Compound & Case & Functional & Remark & log10(k$_{∞}$/cm³ molecule⁻¹ s⁻¹) at 100 °C & log10(k$_{∞}$/cm³ molecule⁻¹ s⁻¹) at 200 °C & log10(k$_{∞}$/cm³ molecule⁻¹ s⁻¹) at 300 °C & log10(k$_{∞}$/cm³ molecule⁻¹ s⁻¹) at 400 °C \\
\hline
gas-phase reaction Hf(CH3O)3Cp + C6H5OH → Hf(OC6H5)(CH3O)2Cp + CH3OH & second reactant: a molecular model of a phenolic hydroxyl; surface modeled: an oxidised carbon mask, or a resist & transition-state theory with Eckart tunneling on ωB97M-V//ωB97X-D3(BJ) & not checked against measurements; overstated, as the saddle lies below the reactants & -14.2 & -14.7 & -15.1 & -15.3 \\
gas-phase ligand metathesis Ir(acac)(CO)$_{2}$ + SiH$_{2}$Cl$_{2}$ → IrCl(CO)$_{2}$ + SiH$_{2}$ClOC(CH$_{3}$)(CHC(CH$_{3}$)(O)) & acac: acetylacetonate & transition-state theory with Eckart tunneling on PW6B95-D3(BJ)//ωB97X-D3(BJ) & not checked against measurements & -27.1 & -24.6 & -23.0 & -21.8 \\
homogeneous gas reaction SiHCl$_{3}$ + H → SiCl$_{3}$ + H$_{2}$ (abstraction by H) & - & transition-state theory with Eckart tunneling on CCSD(T)//ωB97X-D3(BJ) & this method's rates of abstraction were about tenfold off measurements & -12.9 & -12.4 & -12.0 & -11.7 \\
gas-phase oxygen atom transfer reaction RhCl(PF3) + N2O → RhOCl(PF3) + N2 & - & transition-state theory with Eckart tunneling on r2SCAN-D4//ωB97X-D3(BJ) & the same calculation in ωB97M-V missed its lab check on rates & -18.4 & -17.3 & -16.6 & -16.1 \\
the gas-phase reaction Hf(MeCp)2(CH3)2 + cyclo[NHSiH2NHSiH2] → Hf(cyclo[NSiH2NHSiH2])(MeCp)(CH3)2 + MeCpH & second reactant: a molecular model of a silazane ring of two Si; surface modeled: silicon nitride; MeCpH: 1-methylcyclopentadiene & transition-state theory with Eckart tunneling on PBE0-D3(BJ)//ωB97X-D3(BJ) & not checked against measurements; a structure keeps a stray imaginary mode & -30.6 & -27.5 & -25.4 & -23.9 \\
the gas-phase reaction MoOF4 + Si(OH)2(OSiH3)2 → MoO(OSi(OH)(OSiH3)2)F3 + HF & second reactant: a molecular model of a geminal silanol; surface modeled: silica & transition-state theory with Eckart tunneling on r2SCAN-D4//ωB97X-D3(BJ) (ωB97X-V for some structures) & not checked against measurements & -16.2 & -16.1 & -16.1 & -16.1 \\
SiH(CH$_{3}$)$_{3}$ + Si$_{2}$H$_{6}$ → CH$_{3}$Si(CH$_{3}$)$_{2}$SiH$_{3}$ + SiH$_{4}$ (silylation, gas phase) & - & transition-state theory with Eckart tunneling on r2SCAN-D4//ωB97X-D3(BJ) & not checked against measurements & -50.0 & -42.5 & -37.6 & -34.1 \\
gas-phase abstraction Ru(C6H6)(chd) + NH2 → Ru(cyclo[CH2CHCHCHCHCH])(C6H6) + NH3 & chd: 1,3-cyclohexadiene & transition-state theory with Eckart tunneling on ωB97M-V//ωB97X-D3(BJ) & not checked against measurements & -15.3 & -15.0 & -14.8 & -14.5 \\
gas-phase reaction HfCp2Cl2 + HOSiH2OSiH2OH → Hf(OSiH2OSiH2OH)Cp2Cl + HCl & path: proton relay through the neighboring OH; second reactant: a molecular model of a pair of neighbouring silanols; surface modeled: silica & transition-state theory with Eckart tunneling on r2SCAN-D4//ωB97X-D3(BJ) & not checked against measurements; the direct proton transfer may be lower & -18.4 & -18.3 & -18.2 & -18.1 \\
Ir(CH$_{2}$CHCH$_{2}$)(CO)$_{3}$ + SiH$_{4}$ → Ir(SiH$_{3}$)(CO)$_{3}$ + CH$_{3}$CHCH$_{2}$ (silylation, gas phase) & - & transition-state theory with Eckart tunneling on PW6B95-D3(BJ)//ωB97X-D3(BJ) & not checked against measurements; part of the path wasn't followed, so the barrier may be higher; one step's saddle wasn't found in DFT & -22.1 & -20.2 & -18.9 & -17.9 \\
Al(C$_{2}$H$_{5}$)$_{3}$ + Si$_{2}$H$_{6}$ → Al(C$_{2}$H$_{5}$)$_{2}$(SiH$_{3}$) + SiH$_{3}$CH$_{2}$CH$_{3}$ (silylation, gas phase) & - & transition-state theory with Eckart tunneling on ωB97M-V//ωB97X-D3(BJ) & not checked against measurements & -32.6 & -28.9 & -26.5 & -24.7 \\
the gas-phase ligand exchange MoCp(CO)2(NO) + AlCl3 → MoCl(CO)2(NO) + AlCpCl2 & - & transition-state theory with Eckart tunneling on PW6B95-D3(BJ)//ωB97X-D3(BJ) & not checked against measurements; in ωB97M-V at 300 °C it's limited by the products' separation, so only an upper bound & -28.3 & -24.0 & -21.2 & -19.2 \\
gas-phase oxidative addition (OA) step [Ir(acac)(CO)$_{2}$] + CH$_{3}$OH → [IrH(CH$_{3}$O)(acac)(CO)$_{2}$] & acac: acetylacetonate & transition-state theory with Eckart tunneling on PW6B95-D3(BJ)//ωB97X-D3(BJ) & the same calculation in ωB97M-V missed its lab check on rates; may be far slower at low pressure & -38.9 & -33.8 & -30.3 & -27.9 \\
abstraction reaction MoBr$_{4}$ + CH$_{3}$ → MoBr$_{3}$ + CH$_{3}$Br in the gas phase & - & transition-state theory with Eckart tunneling on PW6B95-D3(BJ)//ωB97X-D3(BJ) & not checked against measurements & -14.1 & -13.6 & -13.3 & -13.1 \\
gas-phase protolysis MoO2Cl2 + (CH3)2NNH2 → MoO2(CH3N(CH3)NH)Cl + HCl & - & transition-state theory with Eckart tunneling on PBE0-D3(BJ)//ωB97X-D3(BJ) & the same calculation in ωB97M-V missed its lab check on rates & -16.5 & -16.3 & -16.1 & -16.0 \\
gas-phase reaction Ru(chd)(CO)2 + Si(CH3)(OSiH3)3 → Ru(Si(OSiH3)3)(CH3)(chd)(CO)2 & second reactant: a molecular model of a methyl; surface modeled: a low-k organosilicate; chd: 1,3-cyclohexadiene & transition-state theory with Eckart tunneling on ωB97M-V//ωB97X-D3(BJ) & not checked against measurements & -22.0 & -21.0 & -20.3 & -19.8 \\
gas-phase abstraction Ir(EtCp)(chd) + OH → Ir(cyclo[CH2CHCHCHCHCH])(EtCp) + H2O & chd: 1,3-cyclohexadiene & transition-state theory with Eckart tunneling on PW6B95-D3(BJ)//ωB97X-D3(BJ) & not checked against measurements; part of the path wasn't followed, so the barrier may be higher; overstated, as the saddle lies below the reactants & -9.5 & -9.9 & -10.4 & -10.7 \\
the gas-phase reaction HCl + cyclo[NHSiH2NHSiH2] → NH2SiH2NHSiH2Cl & second reactant: a molecular model of a silazane ring of two Si; surface modeled: silicon nitride & transition-state theory with Eckart tunneling on PW6B95-D3(BJ)//ωB97X-D3(BJ) & not checked against measurements; a structure keeps a stray imaginary mode & -16.5 & -15.9 & -15.4 & -15.1 \\
NbF$_{5}$ + HI → NbF$_{4}$I + HF (gas-phase protonolysis) & - & transition-state theory with Eckart tunneling on PBE0-D3(BJ)//ωB97X-D3(BJ) & the same calculation in ωB97M-V missed its lab check on rates & -18.6 & -17.4 & -16.6 & -16.0 \\
the gas-phase ligand exchange Ru(C2H5)Cp(CO)2 + BH3 → RuHCp(CO)2 + BH2CH2CH3 & - & transition-state theory with Eckart tunneling on PW6B95-D3(BJ)//ωB97X-D3(BJ) & not checked against measurements; part of the path wasn't followed, so the barrier may be higher & -23.5 & -21.4 & -20.0 & -19.0 \\
gas-phase protolysis WH2Cp2 + HI → WHCp2I + H2 & - & transition-state theory with Eckart tunneling on ωB97M-V//ωB97X-D3(BJ) & this method missed its lab check on rates & -25.3 & -22.7 & -20.9 & -19.7 \\
vapor-phase conversion of SnCl$_{4}$ and Si$_{2}$H$_{6}$ into SnHCl$_{3}$ and SiH$_{3}$SiH$_{2}$Cl by exchange of ligands & - & transition-state theory with Eckart tunneling on PBE0-D3(BJ)//ωB97X-D3(BJ) & not checked against measurements & -29.8 & -26.5 & -24.2 & -22.7 \\
homogeneous gas reaction WO$_{2}$Cl$_{2}$ + H → WO$_{2}$Cl + HCl (abstraction by H) & - & transition-state theory with Eckart tunneling on PBE0-D3(BJ)//ωB97X-D3(BJ) & not checked against measurements; strong spin-orbit coupling is left out & -12.7 & -12.2 & -11.9 & -11.6 \\
the gas-phase reaction MoO2Br2 + Si(OOH)(OSiH3)3 → MoO(OOSi(OSiH3)3)(OH)Br2 & second reactant: a molecular model of a hydroperoxide; surface modeled: silica & transition-state theory with Eckart tunneling on PW6B95-D3(BJ)//ωB97X-D3(BJ) & not checked against measurements; another of the model's groups binds in the highest saddle, which may lie too low & -24.0 & -22.7 & -21.7 & -21.1 \\
vapor-phase conversion of WF$_{6}$ and AlI$_{3}$ into WF$_{5}$I and AlFI$_{2}$ by exchange of ligands & - & transition-state theory with Eckart tunneling on r2SCAN-D4//ωB97X-D3(BJ) (ωB97X-V for some structures) & not checked against measurements; part of the path wasn't followed, so the barrier may be higher & -17.9 & -17.2 & -16.7 & -16.3 \\
gas-phase reaction Ru(C2H5)Cp(CO)2 + Si(NH2)4 → Ru(NHSi(NH2)3)(C2H5)(CO)2 + CpH & second reactant: a molecular model of an amino group; surface modeled: silicon nitride & transition-state theory with Eckart tunneling on PBE0-D3(BJ)//ωB97X-D3(BJ) & not checked against measurements; another of the model's groups binds in the highest saddle, which may lie too low & -28.0 & -25.6 & -24.0 & -22.8 \\
the gas-phase reaction HfCpCl3 + SiH3OH → Hf(OSiH3)Cl3 + CpH & second reactant: a molecular model of a lone silanol, in its smallest model; surface modeled: silica & transition-state theory with Eckart tunneling on ωB97M-V//ωB97X-D3(BJ) & not checked against measurements & -24.7 & -22.8 & -21.4 & -20.5 \\
vapor-phase conversion of CuCl and Si$_{2}$H$_{6}$ into CuH and SiH$_{3}$SiH$_{2}$Cl by exchange of ligands & - & transition-state theory with Eckart tunneling on PBE0-D3(BJ)//ωB97X-D3(BJ) & not checked against measurements & -13.8 & -13.3 & -13.2 & -13.1 \\
the gas-phase reaction HfCl4 + Si(OH)(OSiH3)3 → Hf(OSi(OSiH3)3)Cl3 + HCl & second reactant: a molecular model of a lone silanol; surface modeled: silica & transition-state theory with Eckart tunneling on r2SCAN-D4//ωB97X-D3(BJ) & not checked against measurements; another of the model's groups binds in the highest saddle, which may lie too low; overstated, as the saddle lies below the reactants & -14.4 & -14.9 & -15.2 & -15.4 \\
the gas-phase oxidative addition IrCl(CO)2 + H2O → IrH(OH)Cl(CO)2 & - & transition-state theory with Eckart tunneling on r2SCAN-D4//ωB97X-D3(BJ) & the same calculation in ωB97M-V missed its lab check on rates; may be far slower at low pressure & -16.2 & -15.8 & -15.4 & -15.1 \\
Sn(CH$_{3}$)$_{4}$ + SiH$_{4}$ → Sn(SiH$_{3}$)(CH$_{3}$)$_{3}$ + CH$_{4}$ (silylation, gas phase) & - & transition-state theory with Eckart tunneling on r2SCAN-D4//ωB97X-D3(BJ) & not checked against measurements & -46.3 & -39.2 & -34.4 & -31.0 \\
gas-phase abstraction Ru(cymene)(chd) + OH → Ru(cyclo[C(C(CH3)2)CHCHC(CH3)CHCH])(chd) + H2O & chd: 1,3-cyclohexadiene, cymene: p-cymene & transition-state theory with Eckart tunneling on PBE0-D3(BJ)//ωB97X-D3(BJ) & not checked against measurements; overstated, as the saddle lies below the reactants & -9.3 & -9.2 & -9.2 & -9.4 \\